Within r²SCAN, the (001) surface of ScPdIn2 [Cmcm] (10.9 Å film) (remark: doubtful: the differences between the cells may be largely numerical noise or rounding) is found to have a work function of 4.03 eV. A (11-20) film of TaTiSi2 (about 7 Å thick ({110} on the underlying cubic axes), with Ge for the outermost Si) was studied in vdW-DF-cx, where its work function equals 4.67 eV. Within LDA, a LaPdGaAl(11-20) slab [R3m, #160] (8.5 Å slab) is found to have a work function of 3.94 eV. A neutral vacancy on the lead sublattice in a sheet of In₂PbF₄ (simulation box of 28 atoms) was studied in vdW-DF2, where its work function equals 5.37 eV.